crystal & system & method & remark & Bader charge on the attacked Ti atom [e] & AIM charge on the departing oxygen atom [e] \\
\hline
amorphous TiO2 & reaction Ti-O + NH3 → Ti-NH2 + H-O of one molecule with one Ti-O bond, at one 1.92 Å bond picked as typical, with the attacked Ti bonded to 6 O, and the leaving O to 3 Ti at angles of 97° and 155° to the bond, before the molecule comes & r²SCAN+rVV10 & a learned potential made the glass & 2.31 & -1.18 \\